Computed values

fluorite-type PtGa2, P = 6 GPa | DFT (PBE) | calculated E_gap: 0.00 eV; vs experimental value: PtGa2 (CaF2 type, Fm-3m) at ambient pressure: band gap = 0 eV (a metal, no gap)